Simulation summary

With HISS, we obtain for Au$_{8}$Ag$_{3}$(100) in C2/m (4.4 Å slab) (remark: doubtful: it includes the strain energy of another functional's geometry) an E$_{surf}$ of 1.1 J/m². With DFT-PBEsol, we obtain for a neutral Ba interstitial in Ba2ScRuO6 in Fm-3m (30-atom cell, from the pure elements) (remark: not the ground state) a formation enthalpy of 7.3 eV. Calculations on CuPN$_{2}$ in I$\bar{4}$2d with r²SCANh yield a computed largest gap near E$_{F}$ of 3.029 eV and a computed E$_{LUMO}$ − E$_{HOMO}$ of 3.029 eV. With DFT-r2SCAN, we obtain for Nb$_{3}$Mo$_{13}$ in Amm2 a density of states within about 0.4 eV of the Fermi energy of 0.517 states/eV per atom.